crystal & symmetry & system & theory & remark & result \\
\hline
MgO & - & boron replacing magnesium (B_Mg), defect charge -1, B relaxes away from the ideal site & r2SCAN meta-GGA & - & B self-force constant along the softest principal axis 8.3 eV/Å²; intermediate principal value of the onsite force-constant tensor Φii of the boron atom 8.3 eV/Å²; B self-force constant along the stiffest principal axis 23.5 eV/Å² \\
zinc-blende InAs & F-43m & B on In's site, neutral & r2SCAN meta-GGA & the host's gap nearly or wholly closes in this functional & isotropic on-site force constant of B 7.9 eV/Å² \\
B3 AlP & - & boron replacing phosphorus (B_P), defect charge of -2 & r2SCAN meta-GGA & - & isotropic on-site force constant of B 15.6 eV/Å² \\
AlAs & - & boron replacing aluminum (B_Al), electrically neutral & HSE06 hybrid DFT & - & isotropic on-site force constant of B 10.3 eV/Å² \\
GaAs & - & boron interstitial (B_i), defect charge of +1 & GGA-PBEsol & from a small supercell, whose images affect the defect strongly & B self-force constant along the softest principal axis 10.4 eV/Å²; intermediate principal value of the onsite force-constant tensor Φii of the boron atom 10.4 eV/Å²; B self-force constant along the stiffest principal axis 15.7 eV/Å² \\
c-BN & - & - & HSE06 hybrid DFT & - & isotropic on-site force constant of B 34.8 eV/Å² \\
4H-SiC & P6_3mc & boron replacing carbon (B_C), 4H, site C_k, charge 0, 2S = 1 & r2SCAN meta-GGA & rough, as its electronic state depends on the k-points; the force constants are rough & B self-force constant along the softest principal axis 16.3 eV/Å²; intermediate principal value of the onsite force-constant tensor Φii of the boron atom 21.3 eV/Å²; B self-force constant along the stiffest principal axis 25.6 eV/Å² \\
diamond (C) & - & boron interstitial (B_i), defect charge of +1 & GGA-PBEsol & from a small supercell, whose images affect the defect strongly & B self-force constant along the softest principal axis 8.6 eV/Å²; intermediate principal value of the onsite force-constant tensor Φii of the boron atom 50.7 eV/Å²; B self-force constant along the stiffest principal axis 73.0 eV/Å² \\